First-principles data

Ta2Mo9 (P-1), Hf replacing Ta (HfTa), 1 out of 6 by DFT (PBEsol) -> substitution energy 0.2 eV
Sr4N2HBr (R-3m), O substituting for N, 1 in 8 by DFT (r2SCAN) -> substitution energy -2.8 eV
GaAl3N2Sb2 (Cmm2), S substituting for Sb, 1 in 8 by DFT (PBEsol) -> substitution energy -1.2 eV
K2CdO2 (Pbcn), Cs replacing K (CsK), 1 out of 16 by PET-MAD-S 1.6 (machine-learned potential) -> substitution energy 0.4 eV
Hf3InN2 (P63/mmc), Al substituting for In, 1 in 6 by DFT (r2SCAN) -> substitution energy -0.2 eV
Ta2Co (I4/mcm), Pb substituting for Co, 1 in 8 by DFT-LDA (remark: doubtful: it includes the strain energy of another functional's geometry) -> substitution energy 3.3 eV
CoNiCuSi (F-43m), Ir replacing Co (IrCo), 1 out of 8 by PET-OMat-S (machine-learned potential) -> substitution energy 0.0 eV
LaIrAl6 (P4/mmm), Zn replacing Al (ZnAl) (9-fold site), 1 out of 24 by DFT (r2SCAN) -> substitution energy 0.6 eV